Computed values

DFT (r2SCAN) gives BaSrCa2Pt (space group P4/mmm) a magnetic moment of 0.12 μ_B/atom. r2SCAN+rVV10 gives NbWTe4 (space group Cm) a shear elastic modulus of 24.2 GPa, a Young's modulus E of 62.0 GPa, a Poisson's ratio (μ) of 0.28, a D_calc of 8.34 g/cc, a K of 40.2 GPa and an elastic anisotropy index Aᵁ of 5.1.